Compound & Symmetry & Functional & Calculated minimum direct band gap [eV] \\
\hline
CS2 & #136 & r²SCAN+D3(BJ) & 3.168 \\
GaO & P41212 & DSH & 5.947 \\